Calculated properties

(10-10) surface of GaN, capped with one NH2 per top-layer Ga and one H per top-layer N, after uptake of 4.1 HF per nm², 0.99 nm² supercell by HSE06//r2SCAN+rVV10 => highest occupied level of the slab's upper half (relative to vacuum) -5.78 eV, lowest unoccupied level of the slab's upper half (relative to vacuum) -1.94 eV